{"formula": "low-density amorphous InGaZnO4 (4.75 g/cm³)", "case": "O atom (bonded to 2 In and 2 Zn; 3.85 Å from the defect) at interstitial H (charge +1; as a hydroxyl; nearest metals Ga at 2.4 Å, In at 2.7 Å, Ga at 3.3 Å, Zn at 3.5 Å and Ga at 3.7 Å)", "xc": "LAK on r²SCAN geometries", "remark": "such values missed their lab check; a learned potential made the glass", "C_Q (e²qQ/h) of ¹⁷O [MHz]": -3.56}